First-principles data

| compound | symmetry | method | excess of the smallest direct bandgap over the fundamental bandgap at the DD-r2SCANH level [eV] |
|---|---|---|---|
| In2SrSe2 | R-3m, #166 | DD-r²SCANH with spin-orbit coupling | 0.14 |
| cesium hexaiodohafnate | P-3m1, #164 | DD-r²SCANH with spin-orbit coupling | 0.03 |
| CaHF | F-43m | DD-r²SCANH | 0.45 |
| cobalt phosphosulphide | Pmn21, #31 | DD-r²SCANH | 0.70 |